Simulation summary

Compound, Case, Functional, Remark, Result
amorphous SiO2 with 4.1 OH per nm², "reaction O-[C5H13O2Si]* + Ru(EtCp)(dmpd) → O-Ru(EtCp)* + [C5H13O2Si]dmpd (Ru(EtCp)(dmpd) = (2,4-dimethylpentadienyl)(ethylcyclopentadienyl)ruthenium) at a full inhibitor layer of trimethoxy(propyl)silane (bound by Si(nPr)(OMe)3 + H* → SiC5H13O2* + CH4O; 2.8 per nm²), less one molecule per cell,, 1.45 nm² cell", r²SCAN+rVV10, not checked against measurements; one patch of a glass that a learned potential made; the slab has a lower form, adsorbed-product state energy with respect to the isolated reactants 1.97 eV
bare copper(111), "reaction Ru(tmm)(CO)3 → Ru(tmm)(CO)2* + CO* (Ru(tmm)(CO)3 = tricarbonyl(trimethylenemethane)ruthenium) at a full inhibitor layer of trichloro(propyl)silane (bound by Si(nPr)Cl3 → SiC3H7Cl2* + Cl*; 2.0 per nm²), less one molecule per cell,, 1.48 nm² supercell", rev-vdW-DF2//r²SCAN+rVV10, "not checked against measurements; the inhibitors move aside, over an unknown barrier", adsorbed-product state energy with respect to the isolated reactants -0.91 eV
Si0.5Ge0.5(100)-(2×1) with one F per dimer atom, "etch step (*Si)2(*SiF)GeF → the surface without it + GeF2(g) (GeF2 leaving, with its neighbour's F), bonded neighbors of one Ge in the initial state: F (1.74 Å), Si (2.40 Å), Si (2.41 Å), Si (2.46 Å), lateral cell area 1.22 nm²", RPBE//r²SCAN+rVV10, r2SCAN+rVV10 missed its lab check on desorption; for the first to leave a perfect terrace; one random arrangement of the alloy; other bonds change too, net reaction energy after product desorption 2.82 eV
non-crystalline SiC hydrogenated to 42 at.% H (cell formula Si40C44H60), "reaction Si-H + HCl → Si-Cl + H2 of one molecule with one Si-H bond, 3-bond average, typical sites", rev-vdW-DF2 on r²SCAN+rVV10 geometries, the same calculation in r2SCAN+rVV10 missed its lab check on reaction energies; the glass is a bond-switching model, "reaction energy (relative to the gas-phase molecule and pristine glass, by-product in the gas phase, negative if exothermic) -0.31 eV"
"hydroxylated ZrO2(-111) in the monoclinic phase, with 4.5 bridging OH/nm²", "reaction Ru(tmm)(CO)3 → Ru(tmm)(CO)2* + CO (Ru(tmm)(CO)3 = tricarbonyl(trimethylenemethane)ruthenium) at a full inhibitor layer of (dimethylamino)trimethylsilane (bound by SiMe3(NMe2) + H* → SiC3H9* + C2H7N; 3.0 per nm²), less one molecule per cell,, 1.33 nm² supercell", ωB97M-V//r²SCAN+rVV10, not checked against measurements, adsorbed-product state energy with respect to the isolated reactants 0.48 eV; ΔE_r for non-interacting reactants going to non-interacting products 0.48 eV
amorphous Al2O3 with 7.2 OH/nm², "reaction SiMe3(OMe) → SiMe3* + OMe* (SiMe3(OMe) = methoxytrimethylsilane), 1.11 nm² supercell", HSE06-D3(BJ)//r²SCAN+rVV10, not checked against measurements; one patch of a glass that a learned potential made; the product is barely a minimum; the slab has a lower form, adsorbed-product state energy with respect to the isolated reactants -0.07 eV
the reaction SiCl3* → SiCl2* + Cl* on Si-terminated MnP-type RhSi(011) (axes b < a < c), -, rev-vdW-DF2, not checked against measurements, Δ_rE for separately adsorbed species -0.65 eV
"amorphous Si36N22C28H54 (SiCN:H, [H] = 39 at.%)", "reaction Si-N + H2O → Si-OH + H-N of one molecule with one Si-N bond, min. found across such bonds", r²SCAN+rVV10, this method missed its lab check on reaction energies; the glass is a bond-switching model, "Δ_rE relative to the infinitely separated molecule and glass, negative if exoergic -1.74 eV"